Calculated properties

formula, space group, system, functional, remark, surface energy γ [J m⁻²]
BiAg2BrF4, C2/m, (001) surface plane, DFT (r2SCAN), may be polar, 1.0